DFT results

| compound | space group | system | method | result |
|---|---|---|---|---|
| AsLiSr | P-6m2 | - | GW (G₀W₀@PBEsol) | theoretical smallest valence-to-conduction band gap at the same k-point 1.499 eV |
| HgMg2Se8Zn5 | P3m1 | uniaxial [11-20] strain of +3%, laterally clamped | HSE06 hybrid DFT | theoretical smallest valence-to-conduction band gap at the same k-point 1.412 eV; elastic strain energy 5.885 meV/atom; uniaxial normal stress (compression negative) 2.485 GPa |
| In2S4Sr | I422 | - | RS-DDH | theoretical smallest valence-to-conduction band gap at the same k-point 3.669 eV |
| TaNb2 | P4/mmm | - | DFT (PBEsol) | V/N 17.6 Å³/atom |